Computed values

Compound; Space group; Case; Method; Remark; Result
YCu2Al3; P6/mmm; -; MACE-MPA-0 (machine-learned potential); without LO-TO splitting; maximum zone-center phonon frequency (no LO-TO splitting) 415 cm⁻¹
SrAl₂S₂Se₂; Cccm; -; PBEsol; -; total (electronic + ionic) dielectric constant 9.2
Mg₃ZnS₄; P4̄3m; -; LDA; -; "mean high-frequency relative permittivity 4.637; zero-frequency electronic refractive index (directional average) 2.153; double refraction (ne − no) 0.000"
Nb4GeSn3; P-43m; -; HSE06; without LO-TO splitting; maximum zone-center phonon frequency (no LO-TO splitting) 260 cm⁻¹
NiBi₂; C2/m; uniaxially strained by +2.4% along [001]; PET-OMat-S (machine-learned potential); -; "ΔE vs. the undeformed cell 2.452 meV atom⁻¹; stress along the uniaxial loading direction (positive for tension) 1.322 GPa"
B₂PSb; R3m; -; BEEF-vdW; -; lowest optical phonon frequency at Γ (imaginary shown as negative) 82.99 cm⁻¹
Fe₇Al₂; P3̄m1; (0001) plane strained biaxially by +3.6%; MACE-MPA-0 (machine-learned potential); without LO-TO splitting; maximum zone-center phonon frequency (no LO-TO splitting) 329 cm⁻¹
In₂PSb; C2/m; -; r2SCAN; doubtful: it includes the strain energy of another functional's geometry; formation energy -0.05 eV per atom
GaBr; C2/m; with the lattice vectors of GaCl; LDA; doubtful: differences from other cells or methods may come from unequal k-meshes, smearings or other settings; lowest optical phonon frequency at Γ (imaginary shown as negative) -29.41 cm⁻¹
Ga2Al3P4As; Imm2; +2.4% biaxial strain in the (010) plane; r2SCAN; -; "lowest optical phonon frequency at Γ (imaginary shown as negative) 80.81 cm⁻¹; mean high-frequency relative permittivity 8.446; zero-frequency electronic refractive index (directional average) 2.906"
CsNO₃; Pmmn; -; PBEsol; -; computed Eg^dir 3.168 eV
SrB₂O₄; Cccm; -; PBEsol; -; "mh* (harmonic average over directions) 2.171 m0; G_VRH 56.34 GPa; polycrystalline Young's modulus (Hill) 142.6 GPa; ν_VRH 0.266; polycrystalline P-wave velocity 6.759 km/s"
double perovskite Ba₂LuSbO₆; -; -; r2SCAN; -; "lowest optical phonon frequency at Γ (imaginary shown as negative) 70.87 cm⁻¹; mean high-frequency relative permittivity 4.025; zero-frequency electronic refractive index (directional average) 2.006; double refraction (ne − no) 0.000"
Pt₉Cd₂In; P3̄m1; -; MS-PBEl; -; "average DOS within approximately ±0.4 eV of the Fermi level 0.770 states/eV per atom; formation energy referenced to the Pm3̄m phases of Pt₃In and Pt₃Cd 1.194 meV atom⁻¹"
SrLaCo2N2; P-4m2; -; r2SCAN; doubtful: a missing or small moment may come from starting with too little spin, or none; formation energy -0.67 eV per atom
Ag₈SF₆; R3̄; -; r²SCAN+rVV10; -; computed Eg^dir 0.498 eV